DFT results

YGaO3 in R-3c
functional: WC
calculated lowest direct bandgap: 3.790 eV

tetragonal SnAu2InSb2 (tin gold indium antimonide) in P-4m2, tetragonal
functional: TPSS
remark: doubtful: it includes the strain energy of another functional's geometry
ΔEf: 0.0 eV atom⁻¹

orthorhombic VMoGe4 (vanadium molybdenum germanide) in Cmmm, orthorhombic
functional: LDA
V/N: 14 Å³/atom

TiGeSi2O8 in Immm, -1.6% biaxial strain in the (001) plane
functional: rigid-ion Morse (force field)
V/N: 9 Å³/atom

tetragonal Zr-Nb-Pd compound Zr2Nb2Pd in I4/mmm, tetragonal
functional: GGA-PBEsol
lowest ω_opt(Γ) (< 0 if imaginary): 82.37 1/cm
ρab (phonon-limited, 300 K): 24.00 μΩ cm
phonon resistivity ρph parallel to c at room temperature: 36.68 μΩ cm
electron-phonon coupling parameter: 0.555
average distance an electron travels between collisions at room temperature: 4.075 nm

L10 iron platinum, under an applied pressure of 12 GPa
functional: GGA-PBEsol
remark: without LO-TO splitting
maximum zone-center phonon frequency (no LO-TO splitting): 266 1/cm

orthorhombic AlIn4P3Sb2 in Imm2, orthorhombic, under an applied pressure of 4 GPa
functional: HSE
longest Sb–neighbour distance in the first coordination sphere: 2.723 Å
volumetric change: -5.638 %

tetragonal LiCuAl2S4 (lithium copper aluminum sulfide) in I-4, tetragonal
functional: GGA-PBEsol
static dielectric constant κ: 8

tetragonal AuCuAl2Te4 (gold copper aluminum telluride) in I-42m, tetragonal
functional: HSE
V/N: 29 Å³/atom

tetragonal Ba-Ag-In compound BaAg3In in I4mm, tetragonal
functional: PET-MAD-S 1.6 (machine-learned potential)
ΔEf: -0.2 eV atom⁻¹

Ti3WN2 in Imma
functional: MACE-MPA-0 (machine-learned potential)
remark: without LO-TO splitting
maximum zone-center phonon frequency (no LO-TO splitting): 554 1/cm

tetragonal AgMg2GaO4 (silver magnesium gallium oxide) in I-42m, tetragonal, sheared by +2.25% between the [001] and [100] axes
functional: HSE
remark: without LO-TO splitting
maximum zone-center phonon frequency (no LO-TO splitting): 657 1/cm

rhombohedral Cs3Na3P2 (cesium sodium phosphide) in R-3m, rhombohedral
functional: PET-OMat-S (machine-learned potential)
remark: without LO-TO splitting
maximum zone-center phonon frequency (no LO-TO splitting): 280 1/cm

rhombohedral Be3Mg2STe4 in R3m, rhombohedral
functional: GGA-PBEsol
remark: without LO-TO splitting
maximum zone-center phonon frequency (no LO-TO splitting): 589 1/cm

orthorhombic La2RhGe (lanthanum rhodium germanide) in Amm2, orthorhombic
functional: HSE
V/N: 25 Å³/atom

tetragonal MgCu2SnTe4 (magnesium copper tin telluride) in I-42m, tetragonal
functional: r²SCAN
V/N: 30 Å³/atom